1. In₂GaAlSe₆ (P-6m2): GGA-PBEsol (remark: doubtful) shear modulus (Hill average) 19.37 GPa, Young's modulus (Hill average) 52.83 GPa, elastic constant C11 86.22 GPa, elastic constant C12 69.23 GPa, elastic constant C13 37.36 GPa, elastic constant C33 122.2 GPa
2. ordered Hf₀.₅Zr₀.₅S₂ (I-4m2): GGA-PBEsol volume 23 Å³ per atom
3. Zr₃V₂HgPb₃ (P6₃/mcm): GGA-PBE largest spin moment on one atom 0.770 μB
4. EuAlGe (P-6m2): GGA-PBEsol (remark: without LO-TO splitting) top optical phonon 368 cm⁻¹